First-principles data

- Ca2AsI in R-3m: Boltzmann equation in r2SCAN+rVV10 share of the lattice thermal conductivity that is tunnelling between modes at 300 K by the Boltzmann equation in r2SCAN 2.92 %, ratio of the best direction's lattice thermal conductivity to the worst's at 300 K by the Boltzmann equation in r2SCAN 1.79, lattice thermal conductivity in its worst direction at 300 K by the Boltzmann equation in r2SCAN 1.61 W/(m K), mean width of the phonons, as a share of their frequency, at 300 K by the Boltzmann equation in r2SCAN 1.99 %, mean lattice thermal conductivity in r2SCAN with dispersion forces at 300 K 2.5 W/(m K)
- Cs4KLiGa2F12 in R-3m: HSE06 calculated least direct gap 8.69 eV, calculated band gap with spin-orbit coupling 8.68 eV
- PbLu2Te4 in P2/m, temperature: 600, carriers: electrons, doping: 19: r²SCAN ratio of the best axis's peak power factor with electrons at 600 K by AMSET to the worst axis's at that doping 2.1, peak figure of merit with electrons at 600 K for an assumed lattice 0.61, electrons' deformation potential 1.9 eV, electronic permittivity, as AMSET was given it 9.6
- Y3S4 in Cmmm: r²SCAN formation energy -2.38 eV per atom
- RbBiS2 in R-3m: strained cells' levels (r2SCAN, without spin-orbit coupling) electrons' deformation potential 4.5 eV
- BaMnTe2 in Pnma: r2SCAN+rVV10 formation energy -1.32 eV per atom
- Ti3GeN2 in P63/mmc: G0W0@r2SCAN lifetime of electrons at 2 eV by G0W0 3.7 fs, inelastic mean free path of electrons at 2 eV by G0W0 0.7 nm, inelastic mean free path of electrons at 5 eV by G0W0 0.3 nm, lifetime of holes at 2 eV by G0W0 5.3 fs, inelastic mean free path of holes at 2 eV by G0W0 2.8 nm
- PKU-5 (Al4B6O15): r²SCAN bulk modulus 113 GPa
- Sn2La2O7 pyrochlore: r²SCAN lattice thermal conductivity along a at 300 K by the Boltzmann equation in r2SCAN 7.15 W/(m K), lattice thermal conductivity along b at 300 K by the Boltzmann equation in r2SCAN 7.15 W/(m K), lattice thermal conductivity along c at 300 K by the Boltzmann equation in r2SCAN 7.15 W/(m K), free path beyond which half of the heat is carried at 300 K by the Boltzmann equation in r2SCAN 125.5 nm, mean lattice thermal conductivity with one isotope of each element at 300 K by the Boltzmann equation in r2SCAN 7.17 W/(m K), share of the heat-carrying phonons' scattering that is by four-phonon collisions at 300 K by the Boltzmann equation in r2SCAN 6.0 %
- HfNi2Sb in P6_3/mmc: the Boltzmann equation for a metal (on r2SCAN's electron-phonon coupling, with PBEsol's spin-orbit correction) mean free path of electrons at 300 K 4.3 nm, phonon-limited resistivity at 300 K 49.69 μΩ cm, resistivity at 300 K of a square wire 8 nm wide in r2SCAN, with any correction for spin-orbit coupling 53.0 μΩ cm, Drude lifetime of the electrons at 300 K in r2SCAN, with any correction for spin-orbit coupling 8.9 fs, ratio of the highest to the lowest resistivity by direction in r2SCAN, with any correction for spin-orbit coupling 3.54, phonon-limited resistivity at 300 K along the best direction in r2SCAN, with any correction for spin-orbit coupling 37.80 μΩ cm
- gamma-In2Se3: r²SCAN electronic permittivity by r2SCAN 6.55 [experiment: In2Se3 (phase not stated): electronic permittivity 9.53]
- Zn4MoHf in F-43m: r²SCAN net magnetic moment 0.00 μB per atom
- CuRhBa2 in P6_3/mmc: phonons alone in r2SCAN, at 300 K mean free path of electrons at 300 K in r2SCAN, with any correction for spin-orbit coupling 27.6 nm, phonon-limited resistivity at 300 K 23.26 μΩ cm
- In2Ge2O7 in C2/m: HSE06 volume 13.0 Å³ per atom
- LiNbO3-type ZnSnO3 in R3c: r²SCAN electronic permittivity 4.33, lowest optical vibration at Γ 111 cm⁻¹, highest vibration at Γ, with the longitudinal shift 704 cm⁻¹
- Ni6SiAs in P4/mmm: r²SCAN shear modulus 95 GPa, Young's modulus 250 GPa